Simulation summary

Within r2SCAN on HSE06 geometries, the B-S pair (B_C–S_C) in 4H-SiC (4H polytype, charge 0, spin 1/2, on the hexagonal site of C and the quasi-cubic site of C, about C1 symmetry, nucleus: Si with 4 C at 1.88 to 1.89 Å, 2.72 Å from the atom with the most spin) (remark: probably depends on the cell's size; rough, as it's sensitive to the k-mesh; the isotropic part lacks core polarization) is found to have a ²⁹Si isotropic hyperfine coupling constant of -28.8 MHz and an A_dip(²⁹Si) (A∥ = A_iso + 2A_dip) of -1.61 MHz.